| crystal | space group | theory | long-time d-shell moment in the paramagnet (maximum over sites) [μ_B] | largest instantaneous d-shell magnetic moment [μ_B] | quasiparticle mass enhancement factor m*/mb |
|---|---|---|---|---|---|
| Na₂PdO₂ | R3̄m, rhombohedral | PBEsol+DMFT | 1.170 | 1.484 | 3.678 |
| FeIr3 | P4/mmm | PBEsol+DMFT | 0.777 | 2.034 | 1.394 |
| TiVNb₂N₂ | Imm2, orthorhombic | PBEsol+DMFT | 0.368 | 1.896 | 1.257 |
| V8N | Fm-3m | PBEsol+DMFT | 0.459 | 1.999 | 1.430 |